Simulation summary

Compound; Theory; Remark; Result
gas-phase reaction W(CO)5(N2) → W(CO)4(N2) + CO; ωB97M-V//PBE0-D3(BJ); this method missed its lab check; "bond dissociation enthalpy at 298 K 179.1 kJ/mol; Gibbs energy of reaction at 298 K and 1 bar 130 kJ/mol; Gibbs energy of reaction at 500 K and 1 bar 95 kJ/mol; Gibbs energy of reaction at 700 K and 1 bar 61 kJ/mol"
the gas-phase reaction ReH(CO)5 → Re(CO)5 + H; r2SCAN-D4//PBE0-D3(BJ); not checked against measurements; bond dissociation enthalpy at 298 K 295.2 kJ/mol
gas-phase reaction YI → Y + I; ωB97M-V//PBE0-D3(BJ); not checked against measurements; "bond dissociation enthalpy at 298 K 342.3 kJ/mol; Gibbs energy of reaction at 298 K and 1 bar 314 kJ/mol; Gibbs energy of reaction at 500 K and 1 bar 294 kJ/mol; Gibbs energy of reaction at 700 K and 1 bar 273 kJ/mol"
gas-phase reaction SbH → Sb + H; ωB97M-V//PBE0-D3(BJ); -; "bond dissociation enthalpy at 298 K 246.6 kJ/mol; Gibbs energy of reaction at 298 K and 1 bar 222 kJ/mol; Gibbs energy of reaction at 500 K and 1 bar 205 kJ/mol; Gibbs energy of reaction at 700 K and 1 bar 187 kJ/mol"